| Crystal | Space group | System | Method | Remark | Theoretical Eg [eV] | measured |
|---|---|---|---|---|---|---|
| CoNiFe6 | Cmmm | +2.25% shear strain between [010] and [100] | HSE06 hybrid DFT | - | 0.0 | - |
| BaLuAgS2Te | Cmcm, no. 63 | - | HSE06 hybrid DFT | - | 1.6 | - |
| fcc Al | - | [001], [110] shear strain component = +2.25% | HISS | - | 0.0 | unstrained Al (Fm-3m): band gap 0 eV (a metal, no gap) |
| ε1-Cu3Ge | Pmmn | +1.6% uniaxial strain along [010] | DFT (PBEsol) | - | 0.0 | - |
| HfPt2Se4Te2 | Cm, no. 8 | -2% (001) biaxial strain | r2SCAN+D3(BJ) | - | 0.0 | - |
| MnCr6Ga6 | Immm, no. 71 | - | DFT (PBEsol) | - | 0.0 | - |
| Ca8BiPTe4Br2 | C222, no. 21 | - | CAM-B3LYP | - | 4.0 | - |
| FeAlGe | Pnma, no. 62 | - | DFT (PBEsol) | - | 0.0 | - |
| NaZnI3 | C2/m, no. 12 | - | evGW0@r2SCAN | - | 4.4 | - |
| TiFe2Zn | P4/mmm, no. 123 | - | HSE06 hybrid DFT | doubtful | 0.0 | - |
| Pb2GeCdTe4 | Cmmm, no. 65 | - | DFT-LDA | - | 0.0 | - |
| In2B2P3Sb | R3m, no. 160 | - | DFT (PBEsol) | - | 0.0 | - |